Simulation summary

bare Ru(0001) surface, MoCl5 adsorbed on a full inhibitor layer of 3-hexyne (bound by hexyne → C6H9* + ½ H2; 3.2 per nm²), 1.57 nm² supercell | r2SCAN+rVV10 (remark: not checked against measurements; the adsorbed precursor is ionized, so this holds only at about one per cell) | adsorption energy for molecular (undissociated) adsorption, negative if favorable -1.66 eV
OH/NH-covered β-Si3N4(0001), with 6.0 OH nm⁻² and 6.0 NH nm⁻², tetrakis(ethylmethylamido)hafnium adsorbed, 1.50 nm² supercell | HSE06-D3(BJ)//r2SCAN+rVV10 (remark: not checked against measurements; the slab has a lower form) | adsorption energy for molecular (undissociated) adsorption, negative if favorable -1.20 eV
bare W(110) surface, HfCl4 adsorbed on a full inhibitor layer of bis(dimethylamino)dimethylsilane (bound by SiMe2(NMe2)2 → SiC4H12N* + C2H6N*; 1.3 per nm²), 1.48 nm² supercell | r2SCAN+rVV10 (remark: not checked against measurements; it binds more strongly between the inhibitors) | adsorption energy for molecular (undissociated) adsorption, negative if favorable -0.44 eV
Cu2O(100) with 5.6 bridging OH per nm² (a model of copper's native oxide), H2O adsorbed on a full inhibitor layer of butanethiol (bound by BuSH + OH* → C4H9S* + H2O; 5.6 per nm²), 1.43 nm² cell | r2SCAN+rVV10 (remark: this method missed its lab check on layers' densities and losses) | adsorption energy for molecular (undissociated) adsorption, negative if favorable -0.15 eV
dehydrated surface of amorphous SiO2 bearing strained, exposed Si centers and 1.4 free OH groups per square nanometer, Si2H6 adsorbed, 1.45 nm² supercell | rev-vdW-DF2//r2SCAN+rVV10 (remark: not checked against measurements; a lower, reacted state exists; one patch of a glass that a learned potential made; the slab has a lower form) | adsorption energy for molecular (undissociated) adsorption, negative if favorable -0.48 eV
amorphous Al2O3 with 7.2 OH per 100 Å² of surface, tricarbonyl(trimethylenemethane)ruthenium adsorbed on a full inhibitor layer of butylphosphonic acid (bound by BuPO3H2 + OH* → PC4H10O3* + H2O; 5.4 per nm²), less one molecule per cell,, 1.11 nm² supercell | ωB97M-V//r2SCAN+rVV10 (remark: not checked against measurements; one patch of a glass that a learned potential made; the reference layer relaxed to a lower form; the slab has a lower form) | adsorption energy for molecular (undissociated) adsorption, negative if favorable -0.65 eV
hydroxylated monoclinic ZrO2 (-111) surface with a bridging OH density of 4.5 nm⁻², tetrakis(ethylmethylamido)hafnium adsorbed, 1.33 nm² supercell | optB88-vdW//r2SCAN+rVV10 (remark: not checked against measurements; includes a rearrangement of the surface) | adsorption energy for molecular (undissociated) adsorption, negative if favorable -2.22 eV
amorphous TiO2 with 4.1 OH per 100 Å² of surface, HfCl4 adsorbed on a full inhibitor layer of bis(dimethylamino)dimethylsilane (bound by SiMe2(NMe2)2 + H* → SiC4H12N* + C2H7N; 2.0 per nm²), 1.46 nm² supercell | rev-vdW-DF2//r2SCAN+rVV10 (remark: not checked against measurements; one patch of a glass that a learned potential made) | adsorption energy for molecular (undissociated) adsorption, negative if favorable -0.91 eV
bare TiN(100), bis(cyclopentadienyl)ruthenium adsorbed on a full inhibitor layer of butylphosphonic acid (bound by BuPO3H2 → PC4H10O3* + ½ H2; 5.6 per nm²), less one molecule per cell,, 1.78 nm² cell | r2SCAN+rVV10 (remark: not checked against measurements) | adsorption energy for molecular (undissociated) adsorption, negative if favorable -0.62 eV
amorphous HfO2 with 6.7 OH per 100 Å² of surface, tetrakis(dimethylamido)zirconium adsorbed, 1.19 nm² supercell | ωB97M-V//r2SCAN+rVV10 (remark: not checked against measurements; one patch of a glass that a learned potential made) | adsorption energy for molecular (undissociated) adsorption, negative if favorable -1.01 eV
bare Mo(110), tricarbonyl(cycloheptatriene)molybdenum adsorbed on a full inhibitor layer of butylphosphonic acid (bound by BuPO3H2 → PC4H10O3* + ½ H2; 5.9 per nm²), less one molecule per cell,, 1.54 nm² cell | rev-vdW-DF2//r2SCAN+rVV10 (remark: not checked against measurements; the reference layer relaxed to a lower form) | adsorption energy for molecular (undissociated) adsorption, negative if favorable -0.51 eV
bare Cu(111) surface, tricarbonyl(trimethylenemethane)ruthenium adsorbed on a full inhibitor layer of CF3COOH (bound by CF3COOH → C2O2F3* + ½ H2; 6.1 per nm²), 1.48 nm² supercell | rev-vdW-DF2//r2SCAN+rVV10 (remark: not checked against measurements) | adsorption energy for molecular (undissociated) adsorption, negative if favorable -0.26 eV
amorphous InGaZnO4 with 6.9 OH per 100 Å² of surface, bis(ethylcyclopentadienyl)ruthenium adsorbed, 1.16 nm² supercell | HSE06-D3(BJ)//r2SCAN+rVV10 (remark: not checked against measurements; crowded by its periodic images; one patch of a glass that a learned potential made; the slab has a lower form) | adsorption energy for molecular (undissociated) adsorption, negative if favorable -1.39 eV
amorphous WO3 with 4.1 OH per nm² (a model of tungsten's native oxide), HfCl4 adsorbed on a full inhibitor layer of acetic acid (bound by AcOH + OH* → C2H3O2* + H2O; 3.4 per nm²), 1.46 nm² cell | ωB97M-V//r2SCAN+rVV10 (remark: not checked against measurements; one patch of a glass that a learned potential made) | adsorption energy for molecular (undissociated) adsorption, negative if favorable -1.57 eV
bare (001) face of TiSi2 in the C54 structure (Strukturbericht notation), tricarbonyl(trimethylenemethane)ruthenium adsorbed on a full inhibitor layer of bis(dimethylamino)dimethylsilane (bound by SiMe2(NMe2)2 → SiC4H12N* + C2H6N*; 1.3 per nm²), 1.57 nm² supercell | rev-vdW-DF2//r2SCAN+rVV10 (remark: not checked against measurements; includes a rearrangement of the surface; the slab has a lower form) | adsorption energy for molecular (undissociated) adsorption, negative if favorable -0.90 eV